DFT results

trigonal Nb10Sn7 (P-31m), neutral interstitial O, in the tin-rich limit, using a cell of 34 atoms by HSE06 (remark: doubtful: it includes the strain energy of another functional's geometry) → energy of formation -2.0 eV
LaRu2GeP (I4mm), (100) surface, 4.1 Å film by PBEsol+DMFT → largest long-lived d-shell local moment in the paramagnetic state 0.174 Bohr magnetons, maximum instantaneous local moment of a d shell 1.488 Bohr magnetons, quasiparticle mass enhancement 1.185
C11b Cr2Al, Ti incorporated on the Cr sublattice, 1 in every 18 substituted by r2SCAN → substitutional energy -0.1 eV
monoclinic Ca8La2Y6Te15S (Cm) by r2SCAN+SOC → mean density of states in a window of roughly ±0.4 eV centred on EF 0.430 states/eV per atom
orthorhombic AgIn2SbTe2 (Cmc2_1), (100) surface plane, 13.7 Å thick by PBEsol → E_vac − E_CBM 4.1 eV
trigonal Pd9SnPb2 (P-3m1) by MACE-MPA-0 (machine-learned potential) → K0 141 GPa
hexagonal La2PtAs2 (P6_3/mmc), (10-10) surface plane, 15.0 Å thick by GAM (remark: doubtful: it includes the strain energy of another functional's geometry) → γ_surf 0.9 J/m2
tetragonal TaPd (P4/nmm), Sb incorporated on the Ta sublattice, 1 in every 16 substituted by GAM → mean density of states in a window of roughly ±0.4 eV centred on EF 0.574 states/eV per atom
cubic MgHf3N4 (Pm-3m), neutral N-site vacancy (next to 4 Hf and 2 Mg), pure-element reservoirs, 32-atom supercell by r2SCAN (remark: doubtful) → energy of formation 4.5 eV
CaPb2Br6, neutral Br-site vacancy (next to 1 Ca and 2 Pb) in a sheet, 27-atom supercell by PBEsol → calculated maximum bandgap in the neighbourhood of the Fermi energy 1.998 eV, calculated E_LUMO − E_HOMO 0.380 eV
trigonal Cu2FeAlO4 (P-3m1), (10-10) surface plane, 4.9 Å thick by HSE06 → magnetic moment 0.6 Bohr magnetons per atom
TaPt (Pmma) by r2SCAN+SOC → mean density of states in a window of roughly ±0.4 eV centred on EF 0.503 states/eV per atom
orthorhombic MgZnLa2Sn2 (Immm) by PET-OMat-S (machine-learned potential) → volume 28 Å^3/atom
monoclinic Zr4Se3S (C2) by SevenNet-0+D3(BJ) (machine-learned potential) → ΔEf -1.4 eV per atom
monoclinic CaAl2SiO6 (Cc), Ni incorporated on the Al sublattice (6-fold site), 1 in every 8 substituted by HISS → calculated E_LUMO − E_HOMO 3.184 eV, total spin moment per cell 3 Bohr magnetons, largest atomic spin magnetic moment 2.208 Bohr magnetons
triclinic ReSi5N8 (P1), middle dopant pair by PBEsol (remark: doubtful: the reference from which the result counts may be unsound) → energy of the pair relative to the two isolated defects -1.136 eV